r2SCAN predicts that ThCr₂Ge₂ in I4/mmm, #139 has a mean Bader basin volume (Th) of 23.3 Å³, a mean Bader basin volume (Cr) of 14.0 Å³ and a mean Bader basin volume (Ge) of 21.8 Å³.
GW (G0W0@r2SCAN) gives Cs₂LiY(BH₄)₆ in Fm-3, #202 a theoretical least direct gap of 8.20 eV, a quasiparticle weight at valence top of 0.81, a quasiparticle weight at conduction bottom of 0.83, a theoretical band gap with spin-orbit coupling of 8.18 eV and a theoretical least direct gap with spin-orbit coupling of 8.18 eV.